- silicon, C_i-C_i, charge -1, spin 1/2, about Cs symmetry, nucleus: Si with 2 C at 1.78 to 1.86 Å and 3 Si at 2.32 to 2.48 Å, 1.86 Å from the atom with the most spin, mean of 2 alike: DD-PBE0 on HSE06 geometries Voronoi atomic spin population ρ 0.016 electrons
- 4H-SiC in P63mc, N on C's site next to P on C's site, 4H polytype, charge +1, spin 1/2, on the hexagonal site of C and the hexagonal site of C, about C1 symmetry, nucleus: Si with 2 C at 1.85 Å, 1 N at 1.88 Å and 1 P at 2.20 Å, with the most spin: DD-PBE0 on HSE06 geometries (remark: sensitive to the k-mesh) Voronoi atomic spin population ρ 0.219 electrons
- C in Fd-3m, F on C's site, charge -2, spin 1/2, about Cs symmetry, nucleus: F with 1 C at 1.31 Å, part of the defect, 1.97 Å from the atom with the most spin: HSE06 Voronoi atomic spin population ρ 0.067 electrons, l = 0 projected spin population in the atom's PAW sphere 0.001 electrons, atomic p spin population ρp (PAW sphere) 0.051 electrons
- monoclinic hafnia, Cr_Hf, charge +2, spin 1, about C1 symmetry, nucleus: Cr with 6 O at 1.65 to 2.18 Å, part of the defect and with the most spin: DD-PBE0 on HSE06 geometries (remark: a lower, rearranged state exists) Voronoi atomic spin population ρ 1.149 electrons
- zincblende Si0.5Ge0.5 in F-43m, No. 216, Si_i, an ordered alloy, charge +1, spin 1/2, about C1 symmetry, nucleus: Si with 4 Ge at 2.39 to 2.41 Å, 3.29 Å from the atom with the most spin: HSE06 (remark: this charge is never the stable one; sensitive to the k-mesh) Voronoi atomic spin population ρ 0.011 electrons, l = 0 projected spin population in the atom's PAW sphere 0.002 electrons, atomic p spin population ρp (PAW sphere) -0.001 electrons, Nd↑ − Nd↓ in the atom's PAW sphere 0.001 electrons
- β-silicon nitride, Fe_Si, charge -1, spin 5/2, about Cs symmetry, nucleus: Si with 4 N at 1.69 to 1.75 Å, 3.11 Å from the atom with the most spin, mean of 2 alike: HSE06 Voronoi atomic spin population ρ 0.015 electrons, l = 0 projected spin population in the atom's PAW sphere 0.001 electrons, atomic p spin population ρp (PAW sphere) 0.004 electrons, Nd↑ − Nd↓ in the atom's PAW sphere 0.006 electrons
- α-quartz SiO2 in P3221, As on Si's site next to F on O's site, charge +1, spin 1/2, about C1 symmetry, nucleus: F with 1 Si at 1.58 Å, part of the defect, 2.97 Å from the atom with the most spin: r2SCAN on HSE06 geometries (remark: this charge is never the stable one) Voronoi atomic spin population ρ 0.001 electrons
- hafnon (hafnium silicate), V_Hf, charge -1, spin 1/2, about C1 symmetry, nucleus: Si with 4 O at 1.61 to 1.69 Å, 1.69 Å from the atom with the most spin: DD-PBE0 on HSE06 geometries (remark: this charge is never the stable one) Voronoi atomic spin population ρ -0.004 electrons
- wurtzite AlN in P63mc, B on Al's site, charge +1, spin 1/2, about Cs symmetry, nucleus: Al with 4 N at 1.86 to 1.88 Å, 1.88 Å from the atom with the most spin, mean of 2 alike: r2SCAN on HSE06 geometries Voronoi atomic spin population ρ -0.002 electrons